| crystal | symmetry | method | bulk modulus B [GPa] | measured |
|---|---|---|---|---|
| Pd4Os2Ru | C2/m | GGA-PBEsol | 269 | - |
| MgBaSeSO8 | R3 | r²SCAN | 55 | - |
| Cu2Co | P-6m2 | PET-OMat-S (machine-learned potential) | 158 | - |
| Ga3InS4 | Cm | MACE-MPA-0+D3(BJ) (machine-learned potential) | 33 | - |
| SnHfSi2O7 | C2 | SevenNet-l3i5 (machine-learned potential) | 122 | - |
| AlGa2AsTe3 | Cm | GGA-PBEsol | 41 | - |
| Sn2Rh3CoSc2 | Fmmm | MACE-MPA-0 (machine-learned potential) | 138 | - |
| RhLiTlKF6 | F-43m | vdW-DF-C09 | 56 | - |
| Ta2RuCo5 | Cmmm | GGA-PBEsol | 278 | - |
| Sn2Au2CaSr | P-3m1 | PET-OMat-S (machine-learned potential) | 48 | - |
| Nb2TaV2C5 | C2/m | GGA-PBEsol | 305 | - |
| V4W | R-3m | GGA-PBEsol | 219 | - |
| La2NiAgZn | P21/m | GGA-PBEsol | 59 | - |
| CuNiSrSi | R3m | SevenNet-0 (machine-learned potential) | 68 | - |
| Cs4Cu3NiAs4 | P1 | PET-OMat-S (machine-learned potential) | 20 | - |
| AsTeS2 | P1 | rVV10 | 12 | - |
| Sc2La2N2O3 | Cm | MACE-MPA-0+D3(BJ) (machine-learned potential) | 108 | - |
| WTa2N3 | P-6m2 | PET-OMat-S (machine-learned potential) | 344 | - |
| Rh3BSn | I4/mcm | GGA-PBEsol | 225 | - |
| Hg2BeTe3 | Cmc21 | MACE-MPA-0 (machine-learned potential) | 40 | - |
| rhombohedral Sb | R-3m | PET-OMat-S (machine-learned potential) | 39 | bulk modulus 42 GPa (trigonal) |
| GaInRh4La4 | C2/m | SevenNet-l3i5 (machine-learned potential) | 77 | - |
| CoWTi2 | Cmmm | EAM (force field) | 166 | - |
| CaY4Rh5 | P4/mmm | SevenNet-0 (machine-learned potential) | 87 | - |